Simulation summary

4H-SiC with a nitrided SiO2 dielectric on its polar faces, C atom (bonded to 2 H at 1.08 to 1.10 Å and 2 Si at 1.94 to 1.98 Å; bonded to the added H; 0.7 Å into the amorphous SiO2 from the interface at the Si face (0001) of 4H-SiC) at interstitial H (charge 0; spin moment 1 μB; 1.1 Å into the amorphous SiO2 from the interface at the Si face (0001) of 4H-SiC) in a stack
functional: r2SCAN ΔSCF on HSE06 geometries
remark: atoms' shifts narrowly missed their lab check; one small model of the interface; the mean of any spin-split line
ΔBE (C 1s, same atom, with defect minus without): -0.31 eV

bare monoclinic ZrO2(-111), C atom (in C12H29N3Ta; bonded to N and 3 C) of reacted Ta(NtBu)(NEt2)3 (split into C12H29N3Ta (on O and Zr) and C4H10N (on Zr)), coverage 0.56 per nm²
functional: PBEsol ΔSCF on r2SCAN+rVV10 geometries
remark: not checked against measurements; other products may be lower
core-level C 1s binding-energy shift (relative to C bonded to N and 3 C in gaseous Ta(NtBu)(NEt2)3): 0.29 eV

hydroxylated β-Ga2O3(010) (5.8 terminal OH/nm², 5.8 bridging OH/nm²), C atom (in C4H13N2OSn; bonded to 3 H and N; one of 4 alike) of the adsorbed product of the step O-Sn(NMe2)3* + H2O → O-Sn(NMe2)2(OH)* + HNMe2 (earlier: Sn(NMe2)4 binds at O-H and loses NMe2 as HNMe2), coverage 0.73 per nm²
functional: r2SCAN ΔSCF on r2SCAN+rVV10 geometries
remark: not checked against measurements; the product may have lower forms
C 1s XPS peak shift in binding energy, referenced to the C site bonded to 3 H and N in the gas-phase TDMASn precursor: -0.13 eV
initial-state C 1s binding-energy shift vs. C bound to 3 H and N in gas-phase TDMASn: 0.60 eV
relaxation contribution to the C 1s BE shift relative to C bonded to 3 H and N in the free Sn(NMe2)4 molecule: -0.73 eV

(101) surface of α-cristobalite SiO2 with a single-silanol density of 4.9 nm⁻², C atom (in C3H9O2Si; bonded to 3 H and Si) of the adsorbed product of the step O-H* + SiMe(OMe)3 → O-SiMe(OMe)2* + MeOH, coverage 0.61 per nm²
functional: PBEsol ΔSCF on r2SCAN+rVV10 geometries
remark: not checked against measurements; the product may have lower forms
core-level C 1s binding-energy shift (relative to C bonded to 3 H and Si in gaseous SiMe(OMe)3): 0.46 eV

H/Si(111) (1 ML, one H on each top Si), C atom (in C5H9O2; bonded to 3 H and C; one of 2 alike) of reacted acetylacetone (enol) (turned into C5H9O2 (with H from the slab, on Si)), coverage 0.87 per nm²
functional: HSE06 ΔSCF on r2SCAN+rVV10 geometries
remark: not checked against measurements; other products may be lower
C 1s core-level shift relative to C bonded to 3 H and C in gas-phase Hacac, averaged over 2 such atoms: -1.72 eV

hydroxylated m-HfO2(-111) with terminal and bridging OH coverages of 2.3 and 2.3 nm⁻², C atom (bonded to O and Cr; one of 5 alike) of intact adsorbed Cr(CO)6, coverage 0.76 per nm²
functional: HSE06 ΔSCF on r2SCAN+rVV10 geometries
remark: not checked against measurements; a bond of the surface opens; less sure, as electrons probably drifted into a level that the hole pulls down
ΔE_B(C 1s) referenced to gas-phase Cr(CO)6 (C bonded to O and Cr): -1.63 eV

amorphous Al2O3 with 7.2 OH per nm², C atom (bonded to 3 H and N; one of 4 alike) of intact adsorbed Mo(NtBu)2(NMe2)2, coverage 0.45 per nm²
functional: PBEsol ΔSCF on r2SCAN+rVV10 geometries
remark: not checked against measurements; one small patch, and a learned potential made the glass; the surface is metastable, as it has a lower form; at best metastable, as a reacted form is lower; a bond of the surface opens
ΔE_B(C 1s) vs. C bonded to 3 H and N in gas-phase Mo(NtBu)2(NMe2)2: -0.14 eV

bare Pd(111), C atom (in C2H5Zn; bonded to 2 H, C and Zn) of the adsorbed product of the step ZnEt2 → ZnEt* + Et*, coverage 0.95 per nm²
functional: r2SCAN ΔSCF on r2SCAN+rVV10 geometries
remark: not checked against measurements; the product may have lower forms
core-level C 1s binding-energy shift (relative to C bonded to 2 H, C and Zn in gaseous ZnEt2, after adding the adsorbate-free surface's work function): -1.31 eV
initial-state part of the C 1s shift (relative to C bonded to 2 H, C and Zn in gaseous ZnEt2, after adding the adsorbate-free surface's work function): 1.03 eV
final-state (screening) part of the C 1s shift (relative to C bonded to 2 H, C and Zn in gaseous ZnEt2, after adding the adsorbate-free surface's work function): -2.34 eV

hydroxylated anatase TiO2 (001) facet with 4.7 singly coordinated OH groups per nm², C atom (in C7H18NSi, which has no bond to the surface; bonded to 2 H, N and C; one of 2 alike) of reacted trimethyl(pyrrolidino)silane (turned into C7H18NSi (with H from the slab, with no bond to the surface)), coverage 0.78 per nm²
functional: PBEsol ΔSCF on r2SCAN+rVV10 geometries
remark: not checked against measurements; the real surface's full reconstruction is left out; other products may be lower
core-level C 1s binding-energy shift (relative to C bonded to 2 H, N and C in gaseous SiMe3(NC4H8)): 0.89 eV

bare Ti(0001), C atom (in CHO2; bonded to H and 2 O, and to 2 Ti of the surface) of reacted HCOOH (split into CHO2 (on Ti) and H (on Ti)), coverage 0.84 per nm²
functional: RPBE ΔSCF on r2SCAN+rVV10 geometries
remark: not checked against measurements; other products may be lower
ΔBE(C 1s) vs. C bonded to H and 2 O in HCOOH(g) (adsorbate-free surface work function added): -4.29 eV

bare cubic TaN(100), distorted, C atom (in C2H6N; bonded to 3 H and N; one of 2 alike) of reacted Sn(NMe2)4 (split into C6H18N3Sn (on Ta) and C2H6N (on Ta)), coverage 0.65 per nm²
functional: r2SCAN ΔSCF on r2SCAN+rVV10 geometries
remark: not checked against measurements; the thin slab distorts; the surface is metastable, as it has a lower form; the slab is probably too thin, so it may be 0.4 eV off; other products may be lower
Fermi-referenced carbon 1s binding energy plus the adsorbate-free surface's work function, minus the 1s binding energy of carbon bonded to 3 H and N in gaseous Sn(NMe2)4: -1.69 eV
C 1s initial-state CLS (vs. C bonded to 3 H and N in gas-phase TDMASn, adsorbate-free surface work function added): 0.32 eV
final-state (screening) part of the C 1s shift (relative to C bonded to 3 H and N in gaseous Sn(NMe2)4, after adding the adsorbate-free surface's work function): -2.01 eV

clean (111) surface of platinum, C atom (in C4H10AlO; bonded to H, O and 2 C) of the adsorbed product of the step AlMe2(OiPr) → AlMe(OiPr)* + Me*, coverage 0.94 per nm²
functional: RPBE ΔSCF on r2SCAN+rVV10 geometries
remark: not checked against measurements; the program warned about the relaxation's electronic state; the product may have lower forms
core-level C 1s binding-energy shift (relative to C bonded to H, O and 2 C in gaseous AlMe2(OiPr), after adding the adsorbate-free surface's work function): -0.82 eV

β-Si3N4(0001) with 6.0 NH2 and 6.0 NH per nm², C atom (in a molecule with no bond to the surface; bonded to 3 H and C; one of 2 alike) of intact adsorbed Ru(EtCp)2, coverage 0.67 per nm²
functional: r2SCAN ΔSCF on r2SCAN+rVV10 geometries
remark: not checked against measurements
core-level C 1s binding-energy shift (relative to C bonded to 3 H and C in gaseous Ru(EtCp)2): -1.17 eV
initial-state part of the C 1s shift (relative to C bonded to 3 H and C in gaseous Ru(EtCp)2): -0.29 eV
final-state (screening) part of the C 1s shift (relative to C bonded to 3 H and C in gaseous Ru(EtCp)2): -0.88 eV

(110) surface of tungsten with a 2×1 superstructure of oxygen in threefold hollows at half-monolayer coverage, C atom (in C2H5; bonded to 3 H and C) of the adsorbed product of the step ZnEt2 → ZnEt* + Et*, coverage 0.88 per nm²
functional: r2SCAN ΔSCF on r2SCAN+rVV10 geometries
remark: not checked against measurements; the product may have lower forms
C 1s core-level shift vs. C bonded to 3 H and C in gaseous DEZ (adsorbate-free surface work function added): -1.16 eV
initial-state part of the C 1s shift (relative to C bonded to 3 H and C in gaseous ZnEt2, after adding the adsorbate-free surface's work function): 1.11 eV
final-state (screening) part of the C 1s shift (relative to C bonded to 3 H and C in gaseous ZnEt2, after adding the adsorbate-free surface's work function): -2.27 eV

4H-SiC (space group P63mc), B on Si's site next to C on Si's site, 4H polytype, charge +1, on the Si site with 4 C at 1.88 to 1.89 Å, atom: C with 4 C at 1.50 to 1.86 Å, part of the defect
functional: HSE06 ΔSCF on r2SCAN geometries
remark: such values missed their lab check
C 1s core-level shift with respect to the site-averaged pristine bulk value: 4.17 eV

clean (111) surface of copper, C atom (bonded to 3 H and Si; one of 2 alike) of intact adsorbed SiMe2(OMe)2, coverage 1.14 per nm²
functional: PBEsol ΔSCF on r2SCAN+rVV10 geometries
remark: not checked against measurements; the hole is probably overscreened in this small cell
core-level C 1s binding-energy shift (relative to C bonded to 3 H and Si in gaseous SiMe2(OMe)2, after adding the adsorbate-free surface's work function): -0.30 eV

(0001) surface of ruthenium with every fcc hollow occupied by one hydrogen atom, C atom (bonded to 3 H and C; one of 2 alike) of intact adsorbed SiH3(NEt2), coverage 0.99 per nm²
functional: r2SCAN ΔSCF on r2SCAN+rVV10 geometries
remark: not checked against measurements; the hole is probably overscreened in this small cell
core-level C 1s binding-energy shift (relative to C bonded to 3 H and C in gaseous SiH3(NEt2), after adding the adsorbate-free surface's work function): -0.66 eV
final-state (screening) part of the C 1s shift (relative to C bonded to 3 H and C in gaseous SiH3(NEt2), after adding the adsorbate-free surface's work function): -1.62 eV

clean (110) surface of molybdenum, C atom (bonded to 3 H and Si; one of 4 alike) of intact adsorbed SiMe3(NHSiMe3), coverage 0.89 per nm²
functional: r2SCAN ΔSCF on r2SCAN+rVV10 geometries
remark: not checked against measurements; the hole is probably overscreened in this small cell; a charge-transfer final state, so the main line may lie higher
core-level C 1s binding-energy shift (relative to C bonded to 3 H and Si in gaseous SiMe3(NHSiMe3), a mean over 4 such atoms, after adding the adsorbate-free surface's work function): 0.15 eV
final-state (screening) part of the C 1s shift (relative to C bonded to 3 H and Si in gaseous SiMe3(NHSiMe3), a mean over 4 such atoms, after adding the adsorbate-free surface's work function): -1.43 eV

0.25 ML O(fcc)/Ir(111)-(2×2), C atom (bonded to 2 H and 2 C; one of 2 alike) of intact adsorbed BuSH, coverage 0.98 per nm²
functional: RPBE ΔSCF on r2SCAN+rVV10 geometries
remark: not checked against measurements; the hole is probably overscreened in this small cell
core-level C 1s binding-energy shift (relative to C bonded to 2 H and 2 C in gaseous BuSH, the lower in binding energy of 2 such, after adding the adsorbate-free surface's work function): -0.65 eV

gaseous phenol, C atom (bonded to O and 2 C), isolated molecule
functional: all-electron r2SCAN ΔSCF on r2SCAN+rVV10 geometries
shift in C 1s core ionisation energy relative to carbon attached to 4 H in CH4 gas: 1.19 eV